{"formula": "hexagonal Nb-Mn-Al compound Nb2Mn3Al", "sg": "P63/mmc", "case": "(11-20) surface", "xc": "r²SCAN", "surface energy [J/m²]": 2.27}
{"formula": "monoclinic Tl3LaO6 (thallium lanthanum oxide)", "sg": "P21/m", "case": "(10-1) surface", "xc": "r²SCAN", "surface energy [J/m²]": 0.89}